Hf₃C₂Sb (P6₃/mmc, #194), neutral antimony-on-hafnium antisite defect (3-fold site), 48-atom supercell, referenced to the pure elements; HSE (remark: doubtful: it includes the strain energy of another functional's geometry); formation energy 5.0 eV
Ag7Al (P-1), neutral Ag vacancy (site 4 of 4), 24-atom cell, Ag-rich; PET-OMAD-S (machine-learned potential); formation energy 0.9 eV
RhIrBaB₂ (I-4m2, #119), neutral iridium self-interstitial, 25-atom supercell, referenced to the pure elements; GGA-PBEsol; formation energy 0.3 eV
Pt₃Hf₂Mg₂ (R3m, #160), neutral hafnium-on-magnesium antisite defect (13-fold site), 28-atom supercell, referenced to the pure elements; r2SCAN+D3(BJ)-ATM+SOC (remark: doubtful: it includes the strain energy of another functional's geometry); formation energy 0.7 eV
Al₁₂Mo₂NbTi (I4/mmm, #139), neutral molybdenum-site vacancy, 32-atom supercell, referenced to the pure elements; r²SCAN; formation energy 1.7 eV
AlTaHf₂C₃ (R3m, #160), neutral carbon-on-aluminum antisite defect, 28-atom supercell, referenced to the pure elements; HSE (remark: doubtful: it includes the strain energy of another functional's geometry); formation energy 3.9 eV
ScTiCu4In2 (P4/mmm), neutral Sc vacancy, 32-atom cell, from the pure elements; GGA-PBEsol; formation energy 2.6 eV
Ti₅Se₈ (C2/m, #12), neutral titanium-site vacancy (site 2 of 3), 26-atom supercell, Se-rich conditions; HSE (remark: doubtful: it includes the strain energy of another functional's geometry); formation energy -0.3 eV
Sn2GeS3Se3 (P3m1), neutral Sn interstitial, 36-atom cell, from the pure elements; r2SCAN+D3(BJ) (remark: doubtful); formation energy -0.2 eV
Cs2BeO2 (C2/m), neutral H interstitial, 30-atom cell, from the pure elements; r²SCAN; formation energy 1.5 eV
HfZrSn2O8 (Pm), neutral O vacancy (next to 2 Sn and 1 Zr), 24-atom cell, from the pure elements; LDA (remark: doubtful: it includes the strain energy of another functional's geometry); formation energy 4.3 eV
ordered GaSe₀.₅S₀.₅, neutral selenium-on-gallium antisite defect (next to 1 Ga, 1 S and 2 Se) in a sheet, 32-atom supercell, referenced to the pure elements; GGA-PBEsol; formation energy 2.9 eV
InGa5AlSb7 (Cm), neutral Ga vacancy (site 5 of 5), 42-atom cell, from the pure elements; MACE-MPA-0 (machine-learned potential); formation energy 1.6 eV
AlFeSi (I4mm, #107), neutral iron-on-aluminum antisite defect, 27-atom supercell, referenced to the pure elements; HSE (remark: doubtful: it includes the strain energy of another functional's geometry); formation energy 0.8 eV
Zr₂HfSrN₄ (R3m, #160), neutral strontium-site vacancy, 32-atom supercell, referenced to the pure elements; HSE (remark: doubtful: it includes the strain energy of another functional's geometry); formation energy 0.8 eV
ZnMgLi₂N₂ (R3m, #160), neutral magnesium-site vacancy, 24-atom supercell, referenced to the pure elements; r²SCAN; formation energy 4.4 eV
Sr3PtPd8 (C2/m), neutral Pt-on-Pd antisite (6-fold site), 36-atom cell, from the pure elements; GGA-PBEsol; formation energy -0.1 eV
InTiHfN (P-3m1, #164), neutral titanium-on-indium antisite defect, 32-atom supercell, referenced to the pure elements; GGA-PBEsol; formation energy 1.0 eV
ordered Sn₀.₁₂₅Ge₀.₂₅Si₀.₆₂₅ (Pmm2, #25), neutral germanium-site vacancy (site 2 of 2), 32-atom supercell, referenced to the pure elements; r²SCAN; formation energy 3.0 eV
SnIn₃Cu₈ (Cm, #8), neutral copper-site vacancy (site 4 of 4), 36-atom supercell, referenced to the pure elements; MACE-MPA-0 (machine-learned potential); formation energy 0.7 eV
ScNa₂SbTe₄ (P2/m, #10), neutral tellurium-on-antimony antisite defect, 32-atom supercell, referenced to the pure elements; r²SCAN (remark: doubtful); formation energy 1.5 eV
Zn₃AuSr₄ (Pmm2, #25), neutral xenon interstitial, 32-atom supercell, referenced to the pure elements; r²SCAN; formation energy 3.0 eV
Ga₄CuNi₃Ca₂ (P-4m2, #115), neutral copper-on-nickel antisite defect (5-fold site), 30-atom supercell, referenced to the pure elements; r2SCAN+rVV10; formation energy 0.3 eV
RuAl5 (I4/mcm), neutral Al vacancy (2-fold site), 24-atom cell, Ru-rich; MS-B86bl; formation energy 1.8 eV